Ta(NH2)Br5* isomerization to Ta(HBr)(NH)Br4* on ε-TaN(10-11) (N termination)
functional: r2SCAN+rVV10//rev-vdW-DF2
remark: the same calculation in rev-vdW-DF2 missed its lab check; the barrier may be far too high, as the path may not begin at the reactant's lowest pose
activation energy from the adsorbed reactant: 2.39 eV

dissociative ionization of gaseous AlH2(AsH3) into AlH(AsH3) + H⁺ + 2 e⁻ by electron impact
functional: r2SCAN-D4//ωB97X-D3(BJ)
remark: not checked against measurements
Eth (thermochemical, 0 K): 16.18 eV

Ruddlesden-Popper form of Sr4Ti3O10, (001) film at +0.5% biaxial strain, space group Cmce, the ideal Ruddlesden-Popper cell's axes a ≤ b
functional: DFT-LDA
remark: the same calculation in PBEsol on the r2SCAN+rVV10 structure missed its lab check; its symmetry isn't settled
electronic contribution to the permittivity along a: 5.75
bb component of the electronic dielectric tensor: 5.75
clamped-ion dielectric constant in the c direction: 5.55

isolated Cl⁰–Pt⁰ atom pair, head-on approach along the lowest potential curve found, at the stated c.m. energy
functional: scalar-relativistic ωB97M-V
remark: not checked against measurements
apsis of the collision at 300 eV: 0.837 Å
apsis of the collision at 1000 eV: 0.604 Å
apsis of the collision at 3000 eV: 0.4254 Å

diamond cubic Si in Fd-3m, Te at a substitutional site next to N in an interstitial position, charge +1, Cs symmetry, local vibrational mode: the 3rd highest of 3, mostly of atoms other than the defect's N
functional: HSE06 at r2SCAN's lattice
harmonic vibrational frequency (64-site supercell, single k-point): 610 cm^-1

F-terminated α-Al2O3(0001) (15.3 F/nm²), top Al atom (originally bonded to 3 O and 3 F) carrying 1 OiPr (the surface has 1 F fewer), cell area 1.37 nm²
functional: r2SCAN+rVV10
atomic charge of Al from Bader analysis: 2.61 e
net Bader charge of all ligands: -0.81 e
displacement of the Al atom away from the surface: 0.05 Å
length of the shortest bond between Al and a surface atom: 1.77 Å
number of remaining Al–surface bonds: 5

interstitial H in amorphous In-Ga-Zn oxide (In:Ga:Zn = 5:1:3), Fermi level at the conduction band minimum, against ½H2
functional: HISS
remark: a learned potential made the glass; the activation energy is too high, to judge by measurements
inter-sample standard deviation of the lowest formation energy plus the long-range migration barrier, charge state +1: 0.06 eV

MnP-type NiSi in Pnma, r2SCAN structure, axes b < a < c
functional: r²SCAN
a-axis ρ₀λ figure of merit in the constant-mean-free-path approximation: 10.6 ×10⁻¹⁶ Ω m²
ρλ along the b axis at constant λ: 13.1 ×10⁻¹⁶ Ω m²
ρ₀λ product along c (constant mean free path approximation): 14.6 ×10⁻¹⁶ Ω m²
ρλ product (constant mean free path, from the direction-averaged conductivity): 12.6 ×10⁻¹⁶ Ω m²

gas-phase dissociative ionization e⁻ + SnMe(NH2)3 → Sn(NH2)3⁺ + CH3 + 2 e⁻
functional: PBE0-D3(BJ)//ωB97X-D3(BJ)
remark: not checked against measurements; a structure keeps a stray imaginary mode
Eth (thermochemical, 0 K): 9.28 eV

gas-phase reaction V(OtBu)4 + NH3 → V(NH2)(OtBu)3 + tBuOH
functional: r2SCAN-D4//PBE0-D3(BJ)
remark: not checked against measurements; the barrier from the reactants' complex may be much higher
ΔH^‡ at 298 K for one step, referenced to isolated reactants: 75.1 kJ/mol

thermally activated (plasma-free) ALD of WSi2 on tetragonal WSi2(112) with Si termination, half-cycles in the order W(CO)6, Si3H8, doses: 10 Pa for 2 s then 100 Pa for 10 s, with 5 s purges
functional: a mean-field microkinetic model on r2SCAN+rVV10//rev-vdW-DF2 (worse than guessing on published processes)
remark: this model missed its lab check; growth from the precursor alone may be false; the model has no sink for the precursor's carbon, so any that stays limits growth; saturation is unsure, as dense layers rebuild the surface; unlimited, CVD-like growth from an endless supply of gas, with solid SiC favoured
net per-cycle Si growth at 300 °C: 2.4 atoms/nm²
net per-cycle W growth at 300 °C: 1.2 atoms/nm²

a-Si3N4 with 4.3 NH2/nm² and 4.3 NH/nm², reaction [C2H3O2]* + Ru(EtCp)2 → EtCp* + [C2H3O2]Ru(EtCp) (Ru(EtCp)2 = bis(ethylcyclopentadienyl)ruthenium) at a full inhibitor layer of acetic acid (bound by AcOH + NH2* → C2H3O2* + NH3; 4.3 per nm²), less one molecule per cell,, supercell area 1.16 nm², p_gas = 10 Pa
functional: transition-state theory on optB88-vdW//r2SCAN+rVV10
remark: not checked against measurements; from a constrained structure, not a true saddle; its edge-sharing tetrahedra may be unusually reactive; one patch of a glass that a learned potential made; the slab has a lower form; with estimated vibrations
decadic logarithm of the rate coefficient in s⁻¹ for reaction out of the adsorbed state at 250 °C: -35.7